Sc2Co3Ir3B4 (Cmmm, no. 65) was studied in LAK (remark: doubtful: it includes the strain energy of another functional's geometry), where its energy of mixing from ScIr3B2 and ScCo3B2 in the P6/mmm structure equals -20.22 meV/atom.
ScCoIr2B2 (Cccm, no. 66) was studied in r²SCAN (remark: doubtful: the cell and its end members may not have kept one structure), where its energy of mixing from ScIr3B2 and ScCo3B2 in the P6/mmm structure equals -9.509 meV/atom.